Calculated properties

| formula | space group | case | method | remark | result |
|---|---|---|---|---|---|
| CeAgSb₂ | P4/nmm, #129 | - | r2SCAN | doubtful | density of electronic states g(E) within roughly 0.2 eV on either side of the Fermi level 1.048 states/eV per atom; DOS spin polarization near EF 82.67 % |
| AuCd(112̄0) | P6̄m2, #187 | film thickness 9.1 Å | PBEsol | - | density of electronic states g(E) within roughly 0.2 eV on either side of the Fermi level 0.329 states/eV per atom |
| Cu₂Al₅ | P1̄, #2 | - | LDA | - | density of electronic states g(E) within roughly 0.2 eV on either side of the Fermi level 0.323 states/eV per atom |
| titanium(111) | Fm3̄m, #225 | film thickness 4.7 Å | PBE | - | density of electronic states g(E) within roughly 0.2 eV on either side of the Fermi level 2.149 states/eV per atom |